Computed values

PBEsol with Hubbard-I f levels gives Sm3Ru4Ge13 in Pm-3n a theoretical band gap in the Hubbard-I approximation (zero or set by a 4f level) of 0.00 eV.